Computed values

| formula | system | functional | net Bader charge on N in the ground state [e] | defect-induced change in the Bader charge on nitrogen [e] |
|---|---|---|---|---|
| beta-Si3N4 | O interstitial, charge 0, atom: N with 1 O at 1.52 Å and 3 Si at 1.78 to 1.87 Å, 1.5 Å from the defect | DFT (r2SCAN) | -1.56 | 0.75 |